DFT results

According to HSE06, fluorine replacing oxygen complexed with an interstitial hydrogen atom in ordered Hf0.5Zr0.5O2 [Pc] (O site, 1 Hf + 2 Zr neighbours at a mean 2.11 Å, net moment 1 μB at charge +1 and 0 μB at charge 0, metastable form at charge 0) (remark: one charge is never the lowest (negative U); such values missed their lab check) has a lattice relaxation energy in charge state +1, starting from the relaxed structure of charge state 0 of 1.28 eV, a Huang–Rhys S of the final charge state +1 after a vertical transition at the geometry of charge state 0 of 48, an effective phonon frequency ħΩ for charge state +1 in the +1/0 configuration coordinate diagram of 22 meV and an effective phonon frequency ħΩ for charge state 0 in the +1/0 configuration coordinate diagram of 25 meV.
At the PBEsol ΔSCF on r2SCAN+rVV10 geometries level, a surface Ir atom (bonded to 9 Ir, and to 2 C of the adsorbate; 0.1 Å above the adsorbate-free surface's top heavy atom) beside intact adsorbed RuCp2 on clean Ir(111) (adsorbed at a surface density of 0.98 × 10¹⁴ per cm²) (remark: its lab check passed, but had no case like this; partly dissociated, with a bond stretched by over 18%; at best metastable, as a reacted form is lower) shows an Ir 4f7/2 core-level binding energy relative to E_F (calibrated against one experimental peak) of 60.65 eV and an iridium 4f7/2 core-electron binding energy shift (ΔCEBE) from the same level in the substrate of -0.16 eV.
At the r2SCAN level, an In atom (bonded to 5 O; 3.85 Å from the defect) at an O vacancy (charge 0; the missing O was bonded to 2 In and 1 Zn; nearest metals Zn at 1.6 Å, In at 1.7 Å, In at 1.8 Å, In at 3.3 Å and Zn at 3.6 Å) in a-InZnO (In:Zn = 1:2) (remark: such values missed their lab check, which had only other elements; a learned potential made the glass) shows a ¹¹⁵In quadrupolar coupling constant C_Q of 197 MHz and an electric field gradient asymmetry parameter of 0.45.
At the rev-vdW-DF2 level, the reaction Si2H6* → SiH3SiH2* + H* on Si-terminated IrSi(011) (axes b < a < c) precovered with 8.9 Cl per nm² (1.57 nm² cell) (remark: this method missed its lab check on clean surfaces' barriers; it binds differently on the clean surface) shows a ΔΔE_TS (covered − clean, each vs. gas phase) of 0.54 eV.
At the rev-vdW-DF2//r2SCAN+rVV10 level, the removal of one surface atom as Au(g) on initially bare Au(111), after adsorbing 4.6 F per nm² (0.87 nm² cell) (remark: not checked against measurements; an upper bound) shows a ΔE_rem (minimum over sites found, any ligands supplied by the surface) of 3.62 eV.
At the ωB97X-D3(BJ) level, the transition state of the gas-phase ligand exchange TaH3Cp2 + SiH3N(CH3)2 → TaH2(N(CH3)2)Cp2 + SiH4 (singlet-state reaction) shows an unsigned imaginary frequency ν_i of 263 1/cm, a Ta–Si bond length (additional bond between the reactants) of 3.16 Å, a MBO of the extra Ta–Si bond between the two reactants of 0.14 and a sum of Hirshfeld atomic charges Σq over the fragment from reactant 1 of 0.31 e.
At the rev-vdW-DF2 level, SiBrI on the Si-terminated ZrSi2(021) surface (axes c < a < b) shows a total net Bader charge summed over the adsorbate atoms of -0.28 e, a work function change upon adsorption at one adsorbate per 0.92 nm² of 0.07 eV and an ω_max of the adsorbate (harmonic) of 393 1/cm.
At the RPBE on rescaled r2SCAN geometries level, a suspended (001)-oriented film, 2.8 nm in thickness, of Al3Zr [I4/mmm] (D0₂₃ structure, symmetric Al-terminated slab of 19 layers, cut 2.14 Å above the next layer containing both Al and Zr) shows a DOS at E_F of 0.397 states/(eV atom).
At the HSE06 on r2SCAN+rVV10 geometries level, Zn:ZrO2 in the antipolar Pbca phase, 3.12 cation% Zn, with compensating V_O on 1.56% of O sites (coherent with the (001) plane of the polar phase at +2% biaxial strain, in its own most stable orientation, one SQS supercell (Zr31ZnO63)) (remark: not checked against measurements) shows an energy relative to the polar orthorhombic Pca2_1 film of -6.5 meV per formula unit.
According to r2SCAN, an In atom (with a share of the trapped electrons; neighbours O at 2.07, 2.17, 2.21 and 2.23 Å; nearest metal Zn at 3.04 Å; 1.83 Å from the defect) at an O vacancy with one H 3.8 Å away (charge -1; as H on metal; the missing O was bonded to 1 Ga and 2 Zn; the metals nearest to the vacant site are In at 1.6 Å, In at 1.8 Å, Zn at 1.9 Å, Zn at 3.5 Å and In at 3.6 Å) in amorphous In-Ga-Zn-O (In:Ga:Zn = 5:1:3) (remark: not checked against measurements; a learned potential made the glass; it may ionize in a larger cell; metals trap two of the electrons, and in HSE06 such forms are almost never as stable as charge +1; without the cell's charged background, about 0.2 eV higher per unit of positive charge; with the core hole its sign may differ) has an initial-state indium 1s core-electron binding energy minus its mean value in the film without defects of 0.07 eV and an initial-state In 1s core-level shift (CLS) from the same atom's binding energy in the pristine structure of -0.24 eV.
According to RPBE//rev-vdW-DF2, the reaction Ru(cod)(CO)3* → Ru(cod)(CO)2* + CO* on Ru(0001) precovered with 7.5 CO per nm² (1.59 nm² cell, cod: 1,5-cyclooctadiene) (remark: a ligand is bound by another atom than usual; the reactant is unbound in this method, so this means little; the top lies below the separated reactants or products) has an activation energy (E_a) relative to the adsorbed reactant state of -0.17 eV.
According to HSE06 ΔSCF on r2SCAN geometries, a Zn atom (with a share of the trapped electrons; neighbours O at 1.91 and 1.91 Å; nearest metal Ga at 2.45 Å; 1.52 Å from the defect) at an O vacancy (charge 0; the missing O was bonded to 1 Ga and 3 Zn; nearest metals Zn at 1.5 Å, Ga at 1.6 Å, Zn at 2.0 Å, Zn at 2.7 Å and Zn at 3.5 Å) in amorphous In-Ga-Zn-O (In:Ga:Zn = 1:3:6) (remark: not checked against measurements; a learned potential made the glass) has a Zn 2p binding energy relative to the average for zinc in the defect-free film of 0.14 eV.